hydroxylated m-HfO2(-111) (2.3 terminal OH and 2.3 μ-OH per nm²), band of the antisymmetric Hf-O stretch of OH bonded to two Hf (mixed with the skeletal bend at Hf bonded to seven O; one mode per cell) at the reacting site after the step O-H* + HfI4 → O-HfI3* + HI, 1.3 nm² surface cell
functional: rev-vdW-DF2
remark: the product may have lower forms
mean internuclear distance r of the bonds taking part in the stretch: 2.115 Å

diamond cubic Si (Fd-3m), Al on Si's site next to interstitial Ni, charge 0, spin 1/2, about Cs symmetry, nucleus: Si with 4 Si at 2.34 to 2.36 Å, 4.51 Å from the atom with the most spin, mean of 2 alike
functional: r2SCAN on HSE06 geometries
Voronoi atomic spin population ρ: 0.021 electrons